Calculated properties

A 2D form of 3R-MoSSe (space group R3m, #160) (2-layer slab) was studied in HSE06@PBE (remark: doubtful), where its electron affinity (EA) equals 3.21 eV.

Within r²SCAN, the (110) surface of HfMoN2O2 (space group C2/m) (3.7 Å film) (remark: doubtful: the cells may differ in a second way, such as a distortion that only some of them made, so their differences needn't come from the stated change) is found to have a surface energy σ of 0.73 J m⁻².

The (100) surface of Ti2IrNiGe2 (space group Pmn21) (3.9 Å film) was studied in r²SCAN, where its DOS within ~0.2 eV of E_F equals 0.787 states/eV per atom.

Al5GaPAs5 (space group Pm, #6) was studied in vdW-DF-C09, where its hole conductivity effective mass (directional harmonic mean) equals 0.220 m0.

Within HSE03, B1 magnesium monoxide is found to have a calculated E_g^dir of 6.147 eV. Measurements on it find a band gap of 7.8 eV (magnesia).

Within r²SCAN, a (110)-oriented rock-salt gadolinium monosulfide surface (3.9-Å-thick slab) (remark: not the ground state) is found to have a largest on-site spin moment of 7.195 μ_B.

Within PBE, gallium substituting for tin (GaSn) (site 1 of 2) in Sn2Si3C2Ge3 (space group P1, #1) (substituted fraction x = 1/6) is found to have a DOS within ~0.4 eV of E_F of 0.114 states/eV per atom.

TiMg2SiO6 (space group Cm, #8) was studied in PW91, where its calculated maximum bandgap in the neighbourhood of the Fermi energy equals 2.095 eV and its calculated E_gap (HOMO-LUMO) equals 2.095 eV.

Within PBE, a (100)-oriented perovskite TiYO3 surface (space group Pnma, #62) (11.4-Å-thick slab) is found to have a net magnetization of 0.20 Bohr magnetons per atom.

Within PBE, a neutral C vacancy in PbGeCSi (space group R3m) (28-atom cell) is found to have a DOS within ~0.4 eV of E_F of 0.220 states/eV per atom.

Within LDA, a 2D form of hafnium zirconium selenide HfZr2Se6 (space group P-31m, #162) (1-layer) is found to have an electron affinity (EA) of 5.41 eV.

Within PBE+D3(BJ), the (11-20) surface of indium gallium nitride InGaN2 (space group P3m1, #156) (6.7-Å-thick slab) is found to have an electron affinity (EA) of 4.53 eV.